Computed values

compound; symmetry; method; ⟨γ⟩_Wulff (MLIP-relaxed slabs, not DFT-relaxed) [J m-2]; Wulff area fraction of the main facet family from slabs relaxed with a machine-learning potential but not with DFT [%]; flatness of the equilibrium crystal shape from slabs relaxed with a machine-learning potential rather than DFT; Wulff shape elongation (MLIP-relaxed slabs, no DFT relaxation); equilibrium morphology sphericity (slabs optimised by ML potential, not by DFT)
ZrScGdSrS₆; Pmc2₁; a learned potential, on slabs that it relaxed and DFT didn't; 0.68; 30; 1.3; 1.21; 0.88